Computed values

Crystal & Functional & Remark & Result \\
\hline
crystalline Ta3ZrN4 on amorphous Al2O3 & r2SCAN meta-GGA & a learned potential made the glass; this method failed its lab check & EWF 4.441 eV \\
orthorhombic PtSi(101)/tetragonal AlInAs$_{2}$(100) [zincblende (110)] & r2SCAN+rVV10 with HSE06 band edges & this method failed a lab check: a barrier's change between two metals on one substrate & Schottky barrier to the conduction band 0.64 eV; Schottky barrier to the valence band 0.76 eV \\